gas-phase ligand exchange between WF6 and In(CH3)3 to form W(CH3)F5 and In(CH3)2F was studied in ωB97X-D3(BJ), where its reaction entropy at 298 K and 1 bar equals 20.4 J/(mol K) and its zero-point contribution to the reaction enthalpy equals 2.4 kJ/mol.
Within ωB97X-D3(BJ), the reaction of SiHCl2I with HI to form SiHClI2 and HCl in the gas phase is found to have a reaction entropy at 298 K and 1 bar of -1.6 J/(mol K) and a zero-point contribution to the reaction enthalpy of 1.5 kJ/mol.
Within ωB97X-D3(BJ), the reaction of SiClF2CH3 with HF to form SiClF3 and CH4 in the gas phase is found to have a reaction entropy at 298 K and 1 bar of -15.0 J/(mol K) and a zero-point contribution to the reaction enthalpy of 4.1 kJ/mol.
Within PBE0-D3(BJ), the gas-phase reaction Hf(OMe)4 → Hf(OMe)3 + OMe (remark: not checked against measurements) is found to have a reaction entropy at 298 K and 1 bar of 186 J/(mol K).
Within ωB97X-D3(BJ), the gas-phase abstraction Co(tmeda)Cl2 + NH2 → Co(CH3N(CH2)CH2CH2N(CH3)CH3)Cl2 + NH3 (tmeda: tetramethylethylenediamine) (remark: spin-contaminated) is found to have a reaction entropy at 298 K and 1 bar of -8.6 J/(mol K) and a zero-point contribution to the reaction enthalpy of 7.8 kJ/mol.
Within ωB97X-D3(BJ), the gas-phase reaction Al(CH3)3 + SiH3NHSiH3 → Al(N(SiH3)2)(CH3)2 + CH4 (second reactant: a molecular model of an imide bridge; surface modeled: silicon nitride) is found to have a reaction entropy at 298 K and 1 bar of -44.4 J/(mol K).
Within ωB97X-D3(BJ), the gas-phase protolysis RuCl2(CO)3 + HCOOH → Ru(HCOO)Cl(CO)3 + HCl is found to have a reaction entropy at 298 K and 1 bar of -44.1 J/(mol K) and a zero-point contribution to the reaction enthalpy of -8.4 kJ/mol.
Within ωB97X-D3(BJ), gas-phase Rh(Me-amd)(CO)2 + H -> Rh(CH3NC(CH2)NCH3)(CO)2 + H2 (Me-amd: N,N'-dimethylacetamidinate) is found to have a reaction entropy at 298 K and 1 bar of 14.0 J/(mol K).
the formation of Rh(SiHF2)(CO)4 from RhH(CO)4 and SiF2 via gas-phase insertion was studied in ωB97X-D3(BJ), where its reaction entropy at 298 K and 1 bar equals -167.3 J/(mol K) and its zero-point contribution to the reaction enthalpy equals 8.7 kJ/mol.
the gas-phase ligand exchange RhH2Cl + AlH3 → RhH3 + AlH2Cl was studied in ωB97X-D3(BJ), where its reaction entropy at 298 K and 1 bar equals -0.6 J/(mol K) and its zero-point contribution to the reaction enthalpy equals 2.6 kJ/mol.
Within ωB97X-D3(BJ), the gas-phase protolysis WOCl4 + CH3C(O)OH → WO(CH3C(O)O)Cl3 + HCl is found to have a reaction entropy at 298 K and 1 bar of -25.8 J/(mol K) and a zero-point contribution to the reaction enthalpy of -11.9 kJ/mol.
the gas-phase protolysis WH2Cp2 + PH3 → WH(PH2)Cp2 + H2 was studied in ωB97X-D3(BJ), where its reaction entropy at 298 K and 1 bar equals -26.8 J/(mol K) and its zero-point contribution to the reaction enthalpy equals -7.4 kJ/mol.
the formation of SiH(CH2)(CH3)2 and NH3 from SiH(CH3)3 and NH2 via gas-phase abstraction was studied in ωB97X-D3(BJ), where its reaction entropy at 298 K and 1 bar equals 16.1 J/(mol K) and its zero-point contribution to the reaction enthalpy equals 3.7 kJ/mol.
the reaction of ZrClI3 with HI to form ZrI4 and HCl in the gas phase was studied in ωB97X-D3(BJ), where its reaction entropy at 298 K and 1 bar equals -18.6 J/(mol K) and its zero-point contribution to the reaction enthalpy equals 2.2 kJ/mol.
the gas-phase reaction WF6 + Si(OOH)(OSiH3)3 → W(OOSi(OSiH3)3)F5 + HF (second reactant: a molecular model of a hydroperoxide; surface modeled: silica) was studied in ωB97X-D3(BJ) (remark: the new group bends back onto the metal, which a surface may not allow), where its reaction entropy at 298 K and 1 bar equals -38.9 J/(mol K) and its zero-point contribution to the reaction enthalpy equals -6.5 kJ/mol.
Within ωB97X-D3(BJ), InCp + CH3CH2OH → In(CH3CH2O) + CpH (gas phase) is found to have a reaction entropy at 298 K and 1 bar of 18.8 J/(mol K) and a zero-point contribution to the reaction enthalpy of -2.7 kJ/mol.
the gas-phase reaction Hf(CH3)2Cp2 + SiH3NHSiH3 → Hf(N(SiH3)2)(CH3)2Cp + CpH (second reactant: a molecular model of an imide bridge; surface modeled: silicon nitride) was studied in ωB97X-D3(BJ), where its reaction entropy at 298 K and 1 bar equals 28.1 J/(mol K).
the gas-phase insertion TaH3Cp2 + GeH2 → TaH2(GeH3)Cp2 was studied in ωB97X-D3(BJ), where its reaction entropy at 298 K and 1 bar equals -154.7 J/(mol K) and its zero-point contribution to the reaction enthalpy equals 15.7 kJ/mol.
Within PBE0-D3(BJ), the gas-phase reaction [In(CF3)3]2 → 2 In(CF3)3 is found to have a reaction entropy at 298 K and 1 bar of 199 J/(mol K).
Within ωB97X-D3(BJ), the gas-phase protolysis Pt(CH3)3Cp + CH3SH → Pt(CH3S)(CH3)2Cp + CH4 is found to have a reaction entropy at 298 K and 1 bar of -40.8 J/(mol K) and a zero-point contribution to the reaction enthalpy of 4.1 kJ/mol.
Within ωB97X-D3(BJ), gas-phase ligand exchange between NbF5 and Ga(CH3)3 to form Nb(CH3)F4 and Ga(CH3)2F is found to have a reaction entropy at 298 K and 1 bar of 19.2 J/(mol K) and a zero-point contribution to the reaction enthalpy of 0.1 kJ/mol.
the Cu(C2H5)(acac) + Al(C2H5)2(acac) product channel of the gas-phase Cu(acac)2 + Al(C2H5)3 reaction (acac: acetylacetonate) was studied in ωB97X-D3(BJ), where its reaction entropy at 298 K and 1 bar equals 10.5 J/(mol K) and its zero-point contribution to the reaction enthalpy equals 1.6 kJ/mol.
Within ωB97X-D3(BJ), the gas-phase abstraction Si(OCH3)4 + F → Si(OCH2)(OCH3)3 + HF is found to have a reaction entropy at 298 K and 1 bar of 30.8 J/(mol K) and a zero-point contribution to the reaction enthalpy of -13.3 kJ/mol.
Within ωB97X-D3(BJ), gas-phase ligand exchange between HfHI3 and AlH3 to form HfH2I2 and AlH2I is found to have a reaction entropy at 298 K and 1 bar of 26.7 J/(mol K) and a zero-point contribution to the reaction enthalpy of 1.7 kJ/mol.
the vapor-phase conversion of Ru(CH2CHCHCH2)(CO)2 into RuH(CH2CHCHCH2)(GeH3)(CO)2 via GeH4 oxidative addition was studied in ωB97X-D3(BJ) (remark: a species has a lower, rearranged form), where its reaction entropy at 298 K and 1 bar equals -155.2 J/(mol K) and its zero-point contribution to the reaction enthalpy equals 9.1 kJ/mol.
the gas-phase abstraction Ru(CH3)Cp(CO)2 + Cl → Ru(CH2)Cp(CO)2 + HCl was studied in ωB97X-D3(BJ), where its reaction entropy at 298 K and 1 bar equals 37.8 J/(mol K) and its zero-point contribution to the reaction enthalpy equals -19.6 kJ/mol.
the vapor-phase conversion of RuCl2(CO)2 into RuHCl2I(CO)2 via HI oxidative addition was studied in ωB97X-D3(BJ), where its reaction entropy at 298 K and 1 bar equals -144.8 J/(mol K) and its zero-point contribution to the reaction enthalpy equals 8.8 kJ/mol.
gas-phase ligand exchange between MoO2Br2 and TiCl4 to form MoO2BrCl and TiBrCl3 was studied in ωB97X-D3(BJ), where its reaction entropy at 298 K and 1 bar equals 17.1 J/(mol K) and its zero-point contribution to the reaction enthalpy equals 0.1 kJ/mol.
the gas-phase protolysis TiCpCl3 + HCOOH → Ti(HCOO)Cl3 + CpH was studied in ωB97X-D3(BJ), where its reaction entropy at 298 K and 1 bar equals 2.2 J/(mol K) and its zero-point contribution to the reaction enthalpy equals -6.3 kJ/mol.
the gas-phase ligand exchange RuHCl(CO)3 + SiH4 → RuH2(CO)3 + SiH3Cl was studied in ωB97X-D3(BJ), where its reaction entropy at 298 K and 1 bar equals 15.4 J/(mol K) and its zero-point contribution to the reaction enthalpy equals 1.6 kJ/mol.
the gas-phase reaction HfF(OMe)3 → Hf(OMe)3 + F was studied in PBE0-D3(BJ) (remark: not checked against measurements), where its reaction entropy at 298 K and 1 bar equals 152 J/(mol K).
Within ωB97X-D3(BJ), gas-phase ligand exchange between SiCl(CH2CH3)(CH3)2 and Zn(C2H5)2 to form SiCl(CH2CH3)2(CH3) and Zn(C2H5)(CH3) is found to have a reaction entropy at 298 K and 1 bar of -0.2 J/(mol K) and a zero-point contribution to the reaction enthalpy of -0.4 kJ/mol.